Simulation summary

Task: estimate the RPA@r2SCAN result for Sc2TiN (Immm).
Answer: E$_{f}$ -0.95 eV atom⁻¹

Task: estimate the HSE06 hybrid DFT result for MoNi$_{2}$ intermetallic (#63) (remark: doubtful: it includes the strain energy of another functional's geometry).
Answer: E$_{f}$ 0.06 eV atom⁻¹

Task: estimate the HSE06 hybrid DFT result for Ti4Si2CN (P-3m1) (remark: doubtful: it includes the strain energy of another functional's geometry).
Answer: E$_{f}$ -1.10 eV atom⁻¹

Q: What does HSE06 hybrid DFT give for Ca$_{2}$PtAu$_{5}$Al$_{4}$ intermetallic (#65)?
A: The E$_{f}$ is -0.65 eV atom⁻¹.

Task: estimate the HSE06 hybrid DFT result for AsBaHZn (#156).
Answer: E$_{f}$ -0.83 eV atom⁻¹

Q: What does HSE06 hybrid DFT give for NiSnP (F-43m) (remark: doubtful: it includes the strain energy of another functional's geometry)?
A: The E$_{f}$ is -0.02 eV atom⁻¹.

Q: What does DFT (PBEsol) give for In2Al3Sb5 (R3m)?
A: The E$_{f}$ is -0.09 eV atom⁻¹.

Task: estimate the HSE06 hybrid DFT result for Ti$_{3}$ReNi$_{2}$ intermetallic (#123).
Answer: E$_{f}$ -0.41 eV atom⁻¹